DFT results

1. LiFe6Ge4 in R-3m: PBEsol+DMFT at 600 K with a fixed double counting DMFT magnetic-ion character of the band-edge states (lesser of the two edge values, 0 if there is no gap or a broad band defines it) 0.00 %, site-averaged persistent magnetic moment μ_Fe in DMFT 1.47 μ_B
2. alacranite (As8S9) in P2/c, (110) surface plane: r2SCAN+rVV10 ionization potential (IP) 5.87 eV